Computed values

We ran HSE06 on Pd3PtAg2S6 (P-3m1, No. 164) (under 8 GPa pressure) and found that its lattice constant a is 6.852 Å, its lattice constant c is 5.018 Å, its density is 7.508 g/cm³, its mean distance to the nearest neighbour is 2.370 Å, its shortest distance from S to its first shell of neighbours is 2.299 Å and its longest distance from S to its first shell of neighbours is 2.367 Å. When Pb2CuZnO4 (P4/mmm) is calculated with OFR2, the density of states within about 0.2 eV of the Fermi level is 0.106 states/eV per atom. We ran HSE06 on Mg3STe2 (P-3m1) (remark: without LO-TO splitting) and found that its highest zone-center phonon is 309 cm⁻¹. We ran PBEsol on Cs2ScInBr6 (R-3, No. 148) and found that its formation energy is -1.71 eV per atom.